Calculated properties

r²SCAN gives a Ga atom (bonded to 4 O; 2.95 Å from the defect) at interstitial H (charge +1; as a hydroxyl; nearest metals In at 2.7 Å, In at 2.7 Å, Ga at 2.9 Å, In at 3.6 Å and Ga at 4.0 Å) in InGaZnO$_4$ (amorphous, low density, 5.53 g/cm³) (remark: not checked against measurements; a learned potential made the glass; without the cell's charged background, about 0.2 eV higher per unit of positive charge; with the core hole its sign may differ) a Ga 1s XPS binding energy shift (initial-state approximation) referenced to the mean of all Ga sites in the defect-free film of -0.16 eV and a change in the atom's initial-state Ga 1s binding energy on introducing the defect of -0.08 eV.